Calculated properties

Calculations on NiAlS2 (I-42d) with PET-OMat-S (machine-learned potential) yield a shear modulus (Hill average) of 18.52 GPa, a Young's modulus (Hill average) of 51.84 GPa, an elastic constant C11 of 99.02 GPa, an elastic constant C12 of 80.34 GPa, an elastic constant C13 of 77.44 GPa and an elastic constant C33 of 105.1 GPa.
Calculations on SrCaAg2As2 (P-3m1) with PET-OMAD-S (machine-learned potential) yield a shear modulus (Hill average) of 31.01 GPa, a Young's modulus (Hill average) of 78.32 GPa, an elastic constant C11 of 132.3 GPa, an elastic constant C12 of 52.06 GPa, an elastic constant C13 of 31.66 GPa and an elastic constant C33 of 55.70 GPa.
Calculations on Nb5MoPt2 (P-4m2) with SevenNet-0 (machine-learned potential) yield a shear modulus (Hill average) of 44.96 GPa, a Young's modulus (Hill average) of 125.9 GPa, a highest zone-centre vibration of the computed cell of 217.0 cm⁻¹, an energy of mixing from Mo3Pt and Nb3Pt in the Pm-3n structure of -32.80 meV/atom, a Poisson's ratio (Hill average) of 0.400 and a longitudinal speed of sound in a polycrystal of 4.865 km/s.
Calculations on chalcopyrite cadmium germanium diphosphide (I-42d) with PET-MAD-S 1.6+D3(BJ) (machine-learned potential) yield a shear modulus (Hill average) of 34.77 GPa, a Young's modulus (Hill average) of 89.92 GPa, an elastic constant C11 of 107.7 GPa, an elastic constant C12 of 57.81 GPa, an elastic constant C13 of 57.98 GPa and an elastic constant C33 of 91.49 GPa.
Calculations on SrAl2Ge2O8 (P-3) with r2SCAN yield a shear modulus (Hill average) of 38.97 GPa, a Young's modulus (Hill average) of 102.6 GPa, an elastic constant C11 of 164.1 GPa, an elastic constant C12 of 79.65 GPa, an elastic constant C13 of 53.80 GPa and an elastic constant C33 of 141.1 GPa.
Calculations on Sc2TiVO6 (R3) with PET-OMat-S+D3(BJ) (machine-learned potential) (remark: not the ground state) yield a shear modulus (Hill average) of 78.44 GPa, a Young's modulus (Hill average) of 204.6 GPa, an elastic constant C11 of 292.9 GPa, an elastic constant C12 of 154.2 GPa, an elastic constant C13 of 112.2 GPa and an elastic constant C33 of 242.8 GPa.
With rev-vdW-DF2, we obtain for PtSCl2 (P-1) a shear modulus (Hill average) of 11.94 GPa, a Young's modulus (Hill average) of 30.20 GPa and a Poisson's ratio (Hill average) of 0.265.
Calculations on ditantalum carbide (Ta2C) (Pnma) with PET-OMat-S (machine-learned potential) yield a shear modulus (Hill average) of 114.8 GPa, a Young's modulus (Hill average) of 298.2 GPa, a Poisson's ratio (Hill average) of 0.298, a longitudinal speed of sound in a polycrystal of 5.189 km/s, a transverse speed of sound in a polycrystal of 2.781 km/s and an elastic Debye temperature of 384.2 K.
Calculations on Co3Ag (P-6m2) with MACE-MPA-0 (machine-learned potential) yield a shear modulus (Hill average) of 62.80 GPa, a Young's modulus (Hill average) of 165.8 GPa, an elastic constant C11 of 273.1 GPa, an elastic constant C12 of 134.0 GPa, an elastic constant C13 of 74.96 GPa and an elastic constant C33 of 271.4 GPa.
With PET-OMAD-S (machine-learned potential), we obtain for Ta4Nb3 (R-3m) a shear modulus (Hill average) of 20.16 GPa, a Young's modulus (Hill average) of 58.07 GPa, an elastic constant C11 of 188.0 GPa, an elastic constant C12 of 149.0 GPa, an elastic constant C13 of 147.6 GPa and an elastic constant C33 of 188.9 GPa.
With SevenNet-l3i5 (machine-learned potential), we obtain for Ir2Cu2S5O (P1) a shear modulus (Hill average) of 19.84 GPa, a Young's modulus (Hill average) of 54.77 GPa, a highest zone-centre vibration of the computed cell of 533.0 cm⁻¹, a Poisson's ratio (Hill average) of 0.380, a longitudinal speed of sound in a polycrystal of 3.877 km/s and a transverse speed of sound in a polycrystal of 1.704 km/s.
Calculations on TiCu5Ag3 (Imm2) with PET-OMat-S (machine-learned potential) yield a shear modulus (Hill average) of 26.36 GPa, a Young's modulus (Hill average) of 73.39 GPa, a highest zone-centre vibration of the computed cell of 236.5 cm⁻¹, a Poisson's ratio (Hill average) of 0.392, a longitudinal speed of sound in a polycrystal of 4.104 km/s and a transverse speed of sound in a polycrystal of 1.731 km/s.
Calculations on Sb4STe5 (C2/m) with PET-MAD-S 1.6+D3(BJ) (machine-learned potential) yield a shear modulus (Hill average) of 18.34 GPa, a Young's modulus (Hill average) of 45.88 GPa and a Poisson's ratio (Hill average) of 0.251.
Calculations on CsKZn2SbP (C2/m) with PET-MAD-S 1.6 (machine-learned potential) yield a shear modulus (Hill average) of 23.40 GPa, a Young's modulus (Hill average) of 56.60 GPa, a highest zone-centre vibration of the computed cell of 320.2 cm⁻¹, an energy of mixing from CsKZn2Sb2 and CsKZn2P2 in the P-3m1 structure of 24.55 meV/atom, a Poisson's ratio (Hill average) of 0.210 and a longitudinal speed of sound in a polycrystal of 3.872 km/s.
Calculations on CaPdAl2Si (Fmm2) with PET-MAD-S 1.6 (machine-learned potential) yield a shear modulus (Hill average) of 46.18 GPa, a Young's modulus (Hill average) of 117.5 GPa, a Poisson's ratio (Hill average) of 0.272, a longitudinal speed of sound in a polycrystal of 6.002 km/s, a transverse speed of sound in a polycrystal of 3.360 km/s and an elastic Debye temperature of 420.6 K.
With PET-OMAD-S (machine-learned potential), we obtain for Sn3Ge5C2 (Imm2) a shear modulus (Hill average) of 29.98 GPa, a Young's modulus (Hill average) of 79.67 GPa, a Poisson's ratio (Hill average) of 0.329, a Vickers hardness (empirical estimate) of 4.527 GPa, a longitudinal speed of sound in a polycrystal of 4.458 km/s and a transverse speed of sound in a polycrystal of 2.251 km/s.
Calculations on Mg4Zn4SeTe7 (Pmm2) with PET-OMat-S (machine-learned potential) yield a shear modulus (Hill average) of 16.65 GPa, a Young's modulus (Hill average) of 43.71 GPa, a highest zone-centre vibration of the computed cell of 292.3 cm⁻¹, an energy of mixing from Mg8SeTe7 and Zn8SeTe7 in the Pmm2 structure of 14.22 meV/atom, a Poisson's ratio (Hill average) of 0.313 and a longitudinal speed of sound in a polycrystal of 3.711 km/s.
With SevenNet-l3i5 (machine-learned potential), we obtain for gallium orthoniobate (GaNbO4) (I4_1md) a shear modulus (Hill average) of 77.86 GPa, a Young's modulus (Hill average) of 205.9 GPa, an elastic constant C11 of 349.0 GPa, an elastic constant C12 of 54.12 GPa, an elastic constant C13 of 150.1 GPa and an elastic constant C33 of 347.3 GPa.
With r2SCAN, we obtain for BeZnTe2 (Pmn2_1) a shear modulus (Hill average) of 32.98 GPa, a Young's modulus (Hill average) of 82.37 GPa, a Poisson's ratio (Hill average) of 0.249, a longitudinal speed of sound in a polycrystal of 4.273 km/s, a transverse speed of sound in a polycrystal of 2.472 km/s and an elastic Debye temperature of 278.1 K.
With MACE-MPA-0 (machine-learned potential), we obtain for MoMnFeGa (F-43m) a shear modulus (Hill average) of 79.80 GPa, a Young's modulus (Hill average) of 210.9 GPa, an elastic constant C11 of 250.5 GPa, an elastic constant C12 of 170.0 GPa, an elastic constant C44 of 125.8 GPa and a Poisson's ratio (Hill average) of 0.321.
Calculations on FePt4Pd4 (I4/mmm) with EAM (force field) yield a shear modulus (Hill average) of 69.13 GPa, a Young's modulus (Hill average) of 190.9 GPa, an elastic constant C11 of 373.9 GPa, an elastic constant C12 of 184.8 GPa, an elastic constant C13 of 236.9 GPa and an elastic constant C33 of 329.8 GPa.
Calculations on In3P2As (P6_3mc) with PET-OMat-S (machine-learned potential) yield a shear modulus (Hill average) of 28.59 GPa, a Young's modulus (Hill average) of 72.77 GPa, an elastic constant C11 of 93.61 GPa, an elastic constant C12 of 38.11 GPa, an elastic constant C13 of 26.68 GPa and an elastic constant C33 of 110.2 GPa.
With MEAM (force field), we obtain for Pd13Ni2 (P-1) a shear modulus (Hill average) of 51.29 GPa, a Young's modulus (Hill average) of 141.4 GPa, a Poisson's ratio (Hill average) of 0.378, a longitudinal speed of sound in a polycrystal of 4.750 km/s, a transverse speed of sound in a polycrystal of 2.103 km/s and an elastic Debye temperature of 290.9 K.
Calculations on Cd4HgSeTe4 (Imm2) with MACE-MPA-0+D3(BJ) (machine-learned potential) yield a shear modulus (Hill average) of 11.35 GPa, a Young's modulus (Hill average) of 31.04 GPa, a Poisson's ratio (Hill average) of 0.367, a longitudinal speed of sound in a polycrystal of 2.987 km/s, a transverse speed of sound in a polycrystal of 1.367 km/s and an elastic Debye temperature of 141.7 K.